Computed values

crystal  symmetry  system  method  remark  result
tetragonal GaCo$_{2}$Y$_{3}$  P4/mmm, No. 123  (001) biaxial strain, ε = -2.25%  LDA (VWN)  -  density of states within about 0.2 eV of the Fermi level 0.644 states/eV per atom; spin polarisation near the Fermi level 6.86 %; largest spin moment on one atom 0.588 μB
Ti2Co  I4/mcm  -  HSE06  without LO-TO splitting  top optical phonon 294 cm⁻¹
trigonal Ga$_{3}$NAs$_{2}$  P3m1, No. 156  -  HSE06  -  theoretical band gap 0.00 eV
monoclinic PdSe$_{2}$  P2$_{1}$/c, No. 14  +2% biaxial (001) strain at constant perpendicular cell length  rVV10  -  lowest optical phonon at the zone centre (negative if imaginary) 62.41 cm⁻¹
LuNi2Ge2  Fmmm  -  PBEsol  -  density of states within about 0.4 eV of the Fermi level 0.647 states/eV per atom; highest zone-centre vibration of the computed cell 289.0 cm⁻¹
CaLaPd2Sb2  P-3m1  on the lattice of BaLaPd2Sb2  PBEsol+U  -  density of states within about 0.2 eV of the Fermi level 0.296 states/eV per atom
trigonal HfCu$_{2}$P$_{2}$  P$\bar{3}$m1, No. 164  -  HSE03  -  density of states within about 0.2 eV of the Fermi level 0.085 states/eV per atom
monoclinic Sn$_{2}$Mg$_{2}$Se$_{3}$Te  Cm, No. 8  -3% biaxial (100) strain at constant perpendicular cell length  LDA  -  energy relative to the unstrained cell 18.35 meV/atom; mean in-plane stress, positive in tension -4.271 GPa
trigonal V$_{2}$HfTiN$_{4}$  P3m1, No. 156  -  PET-OMat-S (machine-learned potential)  without LO-TO splitting  top optical phonon 735 cm⁻¹
monoclinic SnPb$_{4}$BaS$_{6}$  C2/m, No. 12  -  PBEsol  -  bulk modulus 56 GPa
orthorhombic AlHg$_{2}$KS$_{4}$  I222, No. 23  under 0.5 GPa  HSE06  -  theoretical smallest direct gap 2.984 eV
orthorhombic PNS  I2$_{1}$2$_{1}$2$_{1}$, No. 24  -  DD-r2SCANH  -  theoretical smallest direct gap 4.542 eV